With RPBE, we obtain for C diffusion along the (10-11)[1-210] symmetric tilt grain boundary in hcp Ru (remark: the same calculation in r2SCAN missed its lab check) an E$_{segr}$ vs the solute in its ground-state site in bulk Ru (<0 = bound) of -0.38 eV.